## MnO₄Rb₂Sn (space group I-4)
r²SCAN+U shifted to the HSE06 gap results
ordinary refractive index at 589 nm: 1.85
refractive index n_c at 589 nm: 1.86

## RbInVCl6 (space group P-31c)
r²SCAN+U+rVV10 shifted to the HSE06 gap results
ordinary refractive index at 589 nm: 1.78
refractive index n_c at 589 nm: 1.71

## B₂NiO₁₆S₄ (space group C2/c)
r²SCAN+U shifted to the HSE06 gap results
refractive index (589 nm, 24° from c): 1.60
refractive index at 589 nm in a direction 12° from the a axis: 1.61
real part of the refractive index for E ∥ b at 589 nm: 1.63

## CCl₂DyGd (space group P3m1)
r²SCAN+rVV10 shifted to the HSE06 gap results
ordinary refractive index at 589 nm: 2.42
refractive index n_c at 589 nm: 2.57

## C₁₂H₁₄Cl₄N₄O₂Pt (space group P-1)
r²SCAN+rVV10 shifted to the HSE06 gap results
n(589 nm) at 29° from the b axis: 1.73
refractive index at 589 nm in a direction 27° from the a axis: 2.01
refractive index (589 nm, 14° from c): 2.11

## AsO₂Tl (space group Cc)
r²SCAN+rVV10 shifted to the HSE06 gap results
n(589 nm) for E ⊥ bc: 2.24
real part of the refractive index for E ∥ b at 589 nm: 2.30
refractive index n_c at 589 nm: 2.35

## AgCoF₆Sc (space group P-31c)
r²SCAN+U shifted to the HSE06 gap results
ordinary refractive index at 589 nm: 1.56
refractive index n_c at 589 nm: 1.52

## Cu2TiS3 (space group C2/m)
r²SCAN shifted to the HSE06 gap results
real part of the refractive index for E ∥ b at 589 nm: 3.76
refractive index at 589 nm in a direction 24° from the a axis: 3.96
refractive index (589 nm, 20° from c): 4.22

## C9H15N9OZn (space group Cc)
r²SCAN+rVV10 shifted to the HSE06 gap results
refractive index (589 nm, 28° from c): 1.60
refractive index at 589 nm in a direction 60° from the a axis: 1.67
real part of the refractive index for E ∥ b at 589 nm: 1.69

## HfTiO4 (space group P2/c)
r²SCAN shifted to the HSE06 gap results
refractive index (589 nm, 15° from c): 2.23
real part of the refractive index for E ∥ b at 589 nm: 2.24
refractive index at 589 nm in a direction 22° from the a axis: 2.37
experiment: HfTiO4 (orthorhombic, Pbcn): refractive index 2.2 (film, at 550 nm, annealed, XPS Hf:Ti 0.38:0.62)

## Bi₇O₁₈Ru₃ (space group Cm)
r²SCAN shifted to the HSE06 gap results
refractive index at 589 nm in a direction 18° from the a axis: 3.37
refractive index (589 nm, 13° from c): 3.65
real part of the refractive index for E ∥ b at 589 nm: 4.02

## Cs3SmP2S8 (space group P21/c)
r²SCAN+rVV10 shifted to the HSE06 gap results
refractive index (589 nm, 50° from c): 2.13
real part of the refractive index for E ∥ b at 589 nm: 2.16
refractive index at 589 nm in a direction 10° from the a axis: 2.19

## Br₂O₂Pb₄S (space group C2/m)
r²SCAN+rVV10 shifted to the HSE06 gap results
refractive index at 589 nm in a direction 48° from the a axis: 2.60
real part of the refractive index for E ∥ b at 589 nm: 2.80
refractive index (589 nm, 29° from c): 2.86

## La3Mn2Sb3O14 (space group R-3m)
r²SCAN+U shifted to the HSE06 gap results
ordinary refractive index at 589 nm: 2.02
refractive index n_c at 589 nm: 2.03

## AuCsS₃Sn (space group C2/m)
r²SCAN+rVV10 shifted to the HSE06 gap results
refractive index at 589 nm in a direction 7° from the a axis: 2.23
n (λ = 589 nm, E nearly ⊥ ab): 2.43
real part of the refractive index for E ∥ b at 589 nm: 2.49

## C₂CsN₅ (space group C2/c)
r²SCAN shifted to the HSE06 gap results
refractive index (589 nm, 17° from c): 1.49
refractive index at 589 nm in a direction 14° from the a axis: 1.68
real part of the refractive index for E ∥ b at 589 nm: 1.96

## Cl₈InK₂Pu (space group P2/m)
r²SCAN+rVV10 shifted to the HSE06 gap results
refractive index at 589 nm in a direction 34° from the a axis: 1.61
real part of the refractive index for E ∥ b at 589 nm: 1.67
refractive index (589 nm, 36° from c): 1.68

## EuO₄SrTi (space group I4mm)
r²SCAN shifted to the HSE06 gap results
ordinary refractive index at 589 nm: 1.32
refractive index n_c at 589 nm: 1.87

## Na5GdMo4O16 (space group I41/a)
r²SCAN shifted to the HSE06 gap results
ordinary refractive index at 589 nm: 1.94
refractive index n_c at 589 nm: 1.95

## Br₅GaZr (space group C2/c)
r²SCAN+rVV10 shifted to the HSE06 gap results
RI at 589 nm (almost normal to the bc plane): 2.12
refractive index (589 nm, 4° from c): 2.24
real part of the refractive index for E ∥ b at 589 nm: 2.31

## CdSe₄SiTl₂ (space group I-42m)
r²SCAN+rVV10 shifted to the HSE06 gap results
ordinary refractive index at 589 nm: 3.35
refractive index n_c at 589 nm: 3.28

## Cl₂CuNa (space group Pnma)
r²SCAN shifted to the HSE06 gap results
a-axis refractive index at 589 nm: 1.74
real part of the refractive index for E ∥ b at 589 nm: 1.70
refractive index n_c at 589 nm: 1.77

## Na2PdC2 (space group P-3m1)
r²SCAN shifted to the HSE06 gap results
ordinary refractive index at 589 nm: 2.86
refractive index n_c at 589 nm: 4.23

## C13H13N3OS (space group P21)
r²SCAN+rVV10 shifted to the HSE06 gap results
refractive index at 589 nm in a direction 17° from the a axis: 2.04
refractive index (589 nm, 19° from c): 2.25
real part of the refractive index for E ∥ b at 589 nm: 2.25